Calculated properties

Calculations on Mo(s) formation from MoO$_{2}$F$_{2}$(g) and 3 CH$_{3}$CH(CH$_{3}$)OH(g) with 3 CH$_{3}$C(CH$_{3}$)O(g), 2 H$_{2}$O(g) and 2 HF(g) as by-products with ωB97M(2) with measured sublimation enthalpies (remark: the same calculation in ωB97M-V missed its lab check) yield a change in enthalpy on reaction, ΔH, at 298 K of 1.51 eV.
With ωB97M-V with measured sublimation enthalpies, we obtain for the reaction Ru(acac)2(CO)2(g) + 18 O3(g) → Ru(s) + 12 CO2(g) + 7 H2(g) + 18 O2(g) (acac: acetylacetonate) (remark: this method missed its lab check) a change in enthalpy on reaction, ΔH, at 298 K of -70.81 eV.
Calculations on the reaction Rh(MeCp)(chd)(g) → Rh(s) + chd(g) + cyclo[C(CH2)CHCHCHCH](g) + 1/2 H2(g) (chd: 1,3-cyclohexadiene) with CCSD(T) with measured sublimation enthalpies yield a change in enthalpy on reaction, ΔH, at 298 K of 1.30 eV.
Calculations on the reaction 3/2 Zn(C2H5)2(g) + 1/2 [IrCl3]2(g) → Ir(s) + 3/2 ZnCl2(g) + 3/2 C2H4(g) + 3/2 C2H6(g) with ωB97M(2) with measured sublimation enthalpies (remark: the same calculation in ωB97M-V missed its lab check) yield a change in enthalpy on reaction, ΔH, at 298 K of -4.27 eV.